DFT results

| compound | symmetry | method | result |
|---|---|---|---|
| monoclinic AgVI$_{4}$ (silver vanadium iodide) | C2/m | r2SCAN+U+rVV10 | μ_Ag -0.12 μ_B; μ_V 2.44 μ_B |
| monoclinic Cs$_{3}$Y$_{2}$PuTe$_{6}$ (cesium yttrium plutonium telluride) | C2/m | r2SCAN+rVV10 | μ_Pu 4.97 μ_B |
| Rb3LiPa3S8 | R-3m | r2SCAN+rVV10 | μ_Pa 0.89 μ_B |
| rhombohedral PdCr$_{3}$Te$_{8}$ (palladium chromium telluride) | R$\bar{3}$m | r2SCAN+rVV10 | μ_Pd 0.03 μ_B; μ_Cr 2.95 μ_B |
| orthorhombic Mo-Pt compound MoPt$_{5}$ | Cmmm | r2SCAN | μ_Mo 0.50 μ_B |
| orthorhombic Co-Ni-Ga compound CoNi$_{5}$Ga$_{2}$ | Pbam | r2SCAN | μ_Co 1.86 μ_B |
| tetragonal Zr-Cr-Pt compound Zr$_{2}$CrPt$_{9}$ | P4/mmm | r2SCAN | μ_Cr 3.38 μ_B |
| trigonal YbCd(OH)$_{2}$Cl$_{2}$ | P3m1 | r2SCAN+rVV10 | μ_Yb 0.18 μ_B |